With DFT-PBE, we obtain for a neutral O vacancy (site 1 of 4) in LaYNb2O8 (No. 5) (24 atoms per supercell, pure elements as reference) (remark: doubtful: it includes the strain energy of another functional's geometry) a formation energy of 5.39 eV.